Computed values

full-Heusler PbPd₂Y | r2SCAN meta-GGA | net spin moment: 0.00 Bohr magnetons per atom
CdAuCa (space group Pnma) | r2SCAN meta-GGA | net spin moment: 0.00 Bohr magnetons per atom
chromium selenide bromide (space group P4₂/mmc) | r2SCAN+rVV10 | net spin moment: 0.00 Bohr magnetons per atom
ZnSb2 (space group P42/mnm) | r2SCAN+rVV10 | net spin moment: 0.00 Bohr magnetons per atom
Cr₂SeS (space group C222) | r2SCAN meta-GGA | net spin moment: 2.00 Bohr magnetons per atom
K2Ta2WO9 (space group P3) | r2SCAN meta-GGA | net spin moment: 0.00 Bohr magnetons per atom
Nb4CoAl (space group P4/mcc) | r2SCAN meta-GGA | net spin moment: 0.00 Bohr magnetons per atom
CdScAsSe (space group P3m1) | r2SCAN meta-GGA | net spin moment: 0.00 Bohr magnetons per atom
Ac₂CaO₃Te (space group C2/m) | r2SCAN meta-GGA | net spin moment: 0.00 Bohr magnetons per atom
tetragonal sodium tetrathiophosphate | r2SCAN meta-GGA | net spin moment: 0.00 Bohr magnetons per atom
Au₂ThAs₂ (space group P3̄m1) | r2SCAN meta-GGA | net spin moment: 0.00 Bohr magnetons per atom
NaTiF5 (space group Immm) | DFT (PBEsol) | net spin moment: 0.00 Bohr magnetons per atom
AlPd₅CsTe₂ (space group P4/mmm) | r2SCAN+rVV10 | net spin moment: 0.00 Bohr magnetons per atom
ZnSc₃C (space group Pm3̄m) | r2SCAN meta-GGA | net spin moment: 0.18 Bohr magnetons per atom
BeCaSiH (space group P4/nmm) | r2SCAN meta-GGA | net spin moment: 0.00 Bohr magnetons per atom
Ag₂Na₂KCl₅ (space group I4/mmm) | r2SCAN meta-GGA | net spin moment: 0.00 Bohr magnetons per atom
Cs2ZnH4 (space group Pnma) | r2SCAN+rVV10 | net spin moment: 0.00 Bohr magnetons per atom
RhLaN (space group P4₂/mmc) | r2SCAN meta-GGA | net spin moment: 0.00 Bohr magnetons per atom
Bi₃Pt₂Te (space group P3m1) | r2SCAN meta-GGA | net spin moment: 0.00 Bohr magnetons per atom
HgSrO₂ (space group R3̄m) | r2SCAN meta-GGA | net spin moment: 0.00 Bohr magnetons per atom
Ca₂Na₂NCl₃ (space group R3̄m) | r2SCAN meta-GGA | net spin moment: 0.00 Bohr magnetons per atom
Ta₂LaO₅N (space group P4/mmm) | r2SCAN meta-GGA | net spin moment: 0.00 Bohr magnetons per atom
Ni₃UB₂ (space group P6/mmm) | r2SCAN meta-GGA (remark: the magnetic order is undecided) | net spin moment: 0.50 Bohr magnetons per atom
Th₂SiH₃ (space group P3̄m1) | r2SCAN meta-GGA | net spin moment: 0.00 Bohr magnetons per atom
PtMoMg (space group F4̄3m) | r2SCAN meta-GGA | net spin moment: 0.00 Bohr magnetons per atom
Zr₂CaSrO₆ (space group P4₂mc) | DFT (PBEsol) | net spin moment: 0.00 Bohr magnetons per atom
sodium magnesium orthophosphate (space group Pc) | r2SCAN+rVV10 | net spin moment: 0.00 Bohr magnetons per atom
NiLi₃Si (space group R3m) | DFT (PBEsol) | net spin moment: 0.00 Bohr magnetons per atom
bismuth sesquioxide (space group P3̄m1) | r2SCAN+rVV10 | net spin moment: 0.00 Bohr magnetons per atom
silver(I) tellurite (space group P2₁/c) | r2SCAN+rVV10 | net spin moment: 0.00 Bohr magnetons per atom
GeCl₃ (space group R3̄) | r2SCAN+D4 | net spin moment: 0.00 Bohr magnetons per atom
ScGeH (space group Pnma) | r2SCAN meta-GGA | net spin moment: 0.00 Bohr magnetons per atom